| crystal | case | method | remark | site-projected s spin magnetisation (PAW sphere) [electrons] | p contribution to the atom's net spin in its projector augmented-wave (PAW) sphere [electrons] |
|---|---|---|---|---|---|
| low-density a-InGaZnO4 (ρ = 5.53 g/cm³) | O atom (neighbours Zn at 1.96 Å (which has 4 O), In at 2.10 Å (4 O), In at 2.28 Å (5 O), In at 2.33 Å (5 O); 2.72 Å from the defect) at an O vacancy (charge +1; the missing O was bonded to 4 In; nearest metals In at 2.2 Å, In at 2.3 Å, In at 2.5 Å, In at 2.5 Å and Ga at 3.5 Å) | HSE06 on r2SCAN geometries | a learned potential made the glass; this form is never the stable one in HSE06 | 0.007 | 0.048 |